Simulation summary

Stillinger-Weber (force field) run on Cd₄ZnS₄Te in Imm2 finished: mean atomic volume = 25.3 A^3/atom
DFT-HSE06 run on Ga₂Al₃PAs₄ in R3m finished: mean atomic volume = 22.4 A^3/atom